Task: estimate the HSE06 on r2SCAN geometries result for a Ga atom (bonded to 5 O; 2.88 Å from the defect) at interstitial H (charge -1; as H on metal; nearest metals Ga at 1.6 Å, Ga at 1.9 Å, Ga at 2.9 Å, Ga at 3.0 Å and Ga at 3.4 Å) in glassy Ga2O3 (remark: such values missed their lab check; a learned potential made the glass; usually not the lowest form at this charge; includes a lasting rearrangement of the glass).
Answer: quadrupole interaction constant C_Q of the ⁷¹Ga nucleus -10.2 MHz

Q: What does HSE06 on r2SCAN geometries give for a Ga atom (bonded to 4 O; 3.51 Å from the defect) at interstitial H (charge -1; as a hydroxyl; nearest metals Zn at 2.3 Å, Zn at 2.4 Å, Ga at 2.5 Å, Ga at 2.6 Å and Zn at 2.7 Å) in amorphous phase of In-Ga-Zn-O with 2:3:1 cation stoichiometry (remark: such values missed their lab check; a learned potential made the glass; metals trap two of the electrons, and in HSE06 such forms are almost never as stable as charge +1)?
A: The quadrupole interaction constant C_Q of the ⁷¹Ga nucleus is -15.7 MHz.